LAK + Landauer transport gives bcc Mo bicrystal containing interstitial O at an asymmetric Σ75 boundary, (3 -4 0)∥(2 -11 10), misoriented by 52.2° (142 sites prescreened with a machine-learned potential, this one at rank 58 from the most stable, 0.67 solute atoms per square nanometre) (remark: the same calculation in r2SCAN missed its lab check on pure metals' clean boundaries; it moved off that site as it relaxed) an increase in resistance-area product over the clean boundary of 0.022 fΩ m², a resistance–area product (RA) of 1.02 fΩ m², a ⟨R⟩ for electrons impinging from the (3 -4 0) grain of 54.1 %, a ⟨R⟩ for electrons impinging from the (2 -11 10) grain of 53.3 % and a G/A (Landauer) of 0.5262 ×10¹⁵ S/m².